Simulation summary

| compound | system | functional | remark | result |
|---|---|---|---|---|
| α-cristobalite SiO2(101) with a single-silanol density of 4.9 nm⁻² | band of the O-H stretch of weakly hydrogen-bonded OH bonded to Si (the higher in wavenumber of 2 such; 2 modes per cell) at the reacting site before the step Ge-O-H* + HfCl4 → Ge-O-HfCl3* + HCl (earlier: GeCl4 binds at O-H and loses Cl as HCl, then H2O replaces the grafted group's Cl with OH, releasing HCl (three times)), 1.6 nm² cell | r2SCAN+rVV10 | such values missed their lab check in r2SCAN+rVV10 | harmonic vibrational frequency of the band's lowest mode 3754 1/cm; maximum harmonic wavenumber among the band's modes 3774 1/cm |
| hydroxyl-terminated hexagonal La2O3(0001) with a surface OH density of 10.0 nm⁻² | band of the rock of CH3 bonded to Si (mixed with the antisymmetric Si-C stretch of CH3 bonded to Si; the lower in wavenumber of 2 such; 2 modes per cell) at the reacting site after the step O-H* + SiMe3(NMe2) → O-SiMe3* + HNMe2, 1.2 nm² cell | r2SCAN+rVV10 | such values missed their lab check in r2SCAN+rVV10; one of several forms of this termination; the product may have lower forms | harmonic vibrational frequency of the band's lowest mode 740 1/cm; maximum harmonic wavenumber among the band's modes 750 1/cm |
| β-Si3N4(10-10) with 4.5 NH2 and 4.5 NH per nm² | band of the antisymmetric deformation of CH3 bonded to Si (6 modes per cell) at the reacting site after the step N-H* + SiMe3(NMe2) → N-SiMe3* + HNMe2, 1.3 nm² cell | r2SCAN+rVV10 | such values missed their lab check in r2SCAN+rVV10; the product may have lower forms | harmonic vibrational frequency of the band's lowest mode 1432 1/cm; maximum harmonic wavenumber among the band's modes 1466 1/cm; harmonic vibrational frequency for an electric field normal to the surface 1460 1/cm; harmonic IR band position for light polarized parallel to the surface 1454 1/cm |
| (NH2 + H)/Si(100)-(2×1) with one pair on every dimer and all pairs oriented alike along the row | band of the N-C stretch of CH3 bonded to N (mixed with the C-C stretch of CH3 bonded to C; N-C stretch of CH2 bonded to C and N; 2 modes per cell) at the reacting site after the step N-H* + Hf(NEtMe)4 → N-Hf(NEtMe)3* + HNEtMe, 1.2 nm² cell | r2SCAN+rVV10 | the product may have lower forms | harmonic vibrational frequency of the band's lowest mode 994 1/cm; maximum harmonic wavenumber among the band's modes 1010 1/cm; harmonic vibrational frequency for an electric field normal to the surface 1002 1/cm; harmonic IR band position for light polarized parallel to the surface 997 1/cm |